Calculated properties

* single Mg adatom at a close-packed step on the Cu(100) surface: RPBE (remark: the same calculation in r2SCAN+rVV10 missed its lab check on metal adatoms) adsorption energy at the step foot, relative to the free atom (negative = bound) -1.760 eV